Calculated properties

MoCo2Pt in P4/mmm
functional: PBEsol
net magnetization: 0.0 μB per atom

La5Cd2Sn in I4/mcm, -3.6% biaxial strain in the (001) plane
functional: r²SCAN+D3(BJ)-ATM+SOC
theoretical E_gap: 0.0 eV

cubic AuBiAs in P2₁3, cubic
functional: r2SCAN
Poisson's ratio (Voigt–Reuss–Hill average): 0.360
longitudinal acoustic velocity (polycrystalline average): 3.276 km/s
transverse acoustic velocity vT in polycrystalline form: 1.531 km/s
Debye temperature derived from elastic moduli: 177.7 K

orthorhombic In₅AlP₃Sb₃ in Amm2, orthorhombic, +2.4% uniaxial strain along [010], other dimensions held
functional: HSE06
theoretical E_gap: 0.0 eV